Q: What does r2SCAN give for Ta2O3N (Pn-3m)?
A: The formation energy is -2.2 eV per atom.